Calculated properties

La4As3N (Pm-3m) was studied in PBEsol+D3(BJ) (remark: doubtful: it includes the strain energy of another functional's geometry), where its energy of mixing from LaN and LaAs in the Fm-3m structure equals 260.1 meV/atom.